1. clean Au(100) surface after uptake of 5.9 F atoms/nm², reaction 1/2 F2(g) → F(surface), surface area of 1.34 nm² per cell: RPBE//r2SCAN+rVV10 (remark: r2SCAN+rVV10 missed its lab check) average reaction energy from zero to this coverage -1.54 eV, mean energy of reaction for raising the coverage from 3.0 per nm² to this value -1.41 eV
2. initially clean (100) surface of ZrN after 2.4 N per nm² have each been replaced by 3 Cl, reaction N(surface) + 3 HCl(g) → 3 Cl(surface) + NH3(g), surface area of 0.84 nm² per cell: RPBE//r2SCAN+rVV10 (remark: not checked against measurements) average reaction energy from zero to this coverage -2.99 eV, mean energy of reaction for raising the coverage from 1.2 per nm² to this value -2.22 eV
3. initially bare α-Al2O3(0001), after replacing 2.9 O per nm² by S, reaction O(surface) + 1/2 S2(g) → S(surface) + 1/2 O2(g), surface area of 1.37 nm² per cell: r2SCAN+rVV10 (remark: not checked against measurements; a rebuilt layer, which a real surface needn't reach) average reaction energy from zero to this coverage 2.39 eV
4. initially bare NbN(100) with 7.7 × 10¹⁴ N cm⁻² replaced by O, reaction N(surface) + H2O(g) + 1/2 H2(g) → O(surface) + NH3(g), surface area of 0.78 nm² per cell: RPBE//r2SCAN+rVV10 (remark: not checked against measurements; a rebuilt layer, which a real surface needn't reach) average reaction energy from zero to this coverage -0.53 eV, mean energy of reaction for raising the coverage from 5.2 per nm² to this value -0.54 eV
5. F/4H-SiC(11-20) at 22.4 F per nm², starting from the bare surface, reaction F(g) → F(surface), surface area of 1.07 nm² per cell: rev-vdW-DF2//r2SCAN+rVV10 (remark: r2SCAN+rVV10 missed its lab check on metals; a rebuilt layer, which a real surface needn't reach) average reaction energy from zero to this coverage -5.16 eV
6. initially bare rutile SnO2(110), after replacing 3.1 O per nm² by S, reaction O(surface) + H2S(g) → S(surface) + H2O(g), surface area of 1.29 nm² per cell: HSE06//r2SCAN+rVV10 (remark: not checked against measurements; sensitive to the slab's thickness) average reaction energy from zero to this coverage -0.56 eV, mean energy of reaction for raising the coverage from 2.3 per nm² to this value -0.18 eV
7. HBr-adsorbed Si(100) (θ = 6.8 HBr/nm², clean starting surface: p(2×2), buckled dimers), reaction HBr(g) → HBr(surface, split or whole), surface area of 1.18 nm² per cell: RPBE//r2SCAN+rVV10 (remark: r2SCAN+rVV10 missed its lab check on metals; a rebuilt layer, which a real surface needn't reach) average reaction energy from zero to this coverage -1.36 eV, mean energy of reaction for raising the coverage from 5.1 per nm² to this value -0.20 eV
8. initially clean GaAs(110) after adsorption of 5.9 Br atoms per nm², reaction HBr(g) → Br(surface) + 1/2 H2(g), surface area of 1.35 nm² per cell: rev-vdW-DF2//r2SCAN+rVV10 (remark: r2SCAN+rVV10 missed its lab check on metals; a rebuilt layer, which a real surface needn't reach) average reaction energy from zero to this coverage -1.12 eV
9. initially clean (100) surface of MgO after 5.7 O per nm² have each been replaced by 2 Br, reaction O(surface) + 2 HBr(g) → 2 Br(surface) + H2O(g), surface area of 1.41 nm² per cell: r2SCAN+rVV10 (remark: not checked against measurements; a rebuilt layer, which a real surface needn't reach) mean energy of reaction for raising the coverage from 2.8 per nm² to this value -0.77 eV